CH2CHCHCH2 on Ru(10-11) was studied in rev-vdW-DF2 (remark: this method missed its lab check on binding energies), where its Gibbs free energy change on adsorption (harmonic) at 200 °C and 10 Pa equals -1.45 eV, its Gibbs free energy change on adsorption (harmonic) at 300 °C and 10 Pa equals -1.16 eV and its Gibbs free energy change on adsorption (harmonic) at 400 °C and 10 Pa equals -0.87 eV.
MoF6 on a distorted clean cubic TaN(100) surface (0.65 intact molecules per nm²) was studied in rev-vdW-DF2 (remark: the same calculation in r2SCAN+rVV10 missed its lab check; the thin slab distorts; the surface is metastable, as it has a lower form; at best metastable, as a reacted form is lower in r2SCAN+rVV10), where its energy of adsorption, negative when adsorption is favorable equals -4.96 eV.